formula & system & theory & remark & result \\
\hline
CdZnTe2(001)–Ni2Ge interface & - & r²SCAN with HSE06 band edges & this method failed a lab check: a barrier's change between two contacts on one III–V crystal; this method failed a lab check: a barrier's change between two nitrides or other such compounds on Si or Ge & electron Schottky barrier 0.83 eV; hole Schottky barrier 0.64 eV \\
rhombohedral Bi(0001) grown on GaSe(0001) [P6_3/mmc] & - & r²SCAN+rVV10 & - & shortest interfacial contact distance 3.66 Å; interfacial dipole shift -0.01 eV \\
InP0.9375Sb0.0625/Al0.25Ga0.75P0.1875Sb0.8125 on InP(001) & - & HSE06+SOC & - & CBO (second layer − the first layer) 0.698 eV; VBO (first layer − the second layer) -0.762 eV; calculated band gap of the first layer 1.113 eV; calculated band gap of the second layer 1.048 eV \\
crystalline Zn on amorphous HfO2 & - & r²SCAN & a learned potential made the glass & metal work function after separation from the dielectric 4.336 eV; unrelaxed Wad 0.551 J/m^2 \\
substitutional Mg impurity (Ge or Si site) at the Ge-on-Si(110) interface & 1.59×10¹⁴ per cm² & r²SCAN & - & relative energy E_rel on a lattice site in the 1st atomic plane of Ge (main interface site taken as zero) 0.22 eV; solute energy relative to the main interface site (Ge site, second atomic layer on the Ge side) 0.00 eV; relative energy when substituting for Ge in the bulk-like region of Ge (main interface site = 0) -0.08 eV \\
cubic ZnSe(110)/tetragonal BaTiO3(110) interface & - & r²SCAN+rVV10 with HSE06 band edges & - & VBO (film − the substrate) 2.63 eV; CBO (film − the substrate) 1.69 eV \\
a-Al0.7Si0.3O0.37N0.86/4H-SiC & - & dielectric-dependent PBE0 & a learned potential made the glass & calculated forbidden gap width of the dielectric 4.807 eV \\
chalcopyrite AgGaTe2(110)/tetragonal AgInSe2(110) interface & - & r²SCAN+rVV10 & not checked against measurements & VBO (film − the substrate) 0.49 eV; CBO (film − the substrate) 0.77 eV \\
Si(100)–CaSi interface, with Sr segregation & - & r²SCAN with HSE06 band edges & this method failed its lab check & electron Schottky barrier 0.54 eV; hole Schottky barrier 0.57 eV \\
tetragonal CuInS2(110)/cubic AlP(110) interface & - & HSE06 & this method missed its lab check & CBO (film − the substrate) -0.73 eV \\
trigonal PtSe2(0001)/tetragonal SnO2(100) Schottky contact & - & r²SCAN+rVV10 with HSE06 band edges & this method failed a lab check: a barrier's change between two metals on one substrate & electron Schottky barrier -0.25 eV; hole Schottky barrier 3.11 eV \\
wurtz-stannite Cu2CdSiSe4(010)/cubic CaF2(111) interface & - & r²SCAN+rVV10 with HSE06 band edges & - & VBO (film − the substrate) 4.61 eV; CBO (film − the substrate) -3.31 eV \\
monoclinic HfTe3(001) grown on orthorhombic AlInN2(100) [wurtzite (11-20)] & - & r²SCAN+rVV10 & - & shortest interfacial contact distance 3.00 Å; interfacial dipole shift 0.01 eV \\
Cu(111) coating on Li2O(111) (antifluorite type) & - & r²SCAN+rVV10 & this method failed a lab check: a work of adhesion's change between two substrates & separation work 0.62 J/m^2; work of adhesion (limited to the metal's work of cohesion) 0.62 J/m^2; wetting angle θ 132 degrees \\
Ge0.0625Si0.9375/Si0.5Ge0.4375Sn0.0625 heterojunction on Si(001) & - & HSE06+SOC & - & CBO (second layer − the first layer) 0.115 eV; VBO (first layer − the second layer) -0.593 eV; calculated band gap of the first layer 1.073 eV; calculated band gap of the second layer 0.596 eV \\
L21 Co2FeAl(100) grown on stannite Ag2ZnSnS4(001) & - & r²SCAN+rVV10 & - & shortest interfacial contact distance 2.19 Å; interfacial dipole shift -0.26 eV \\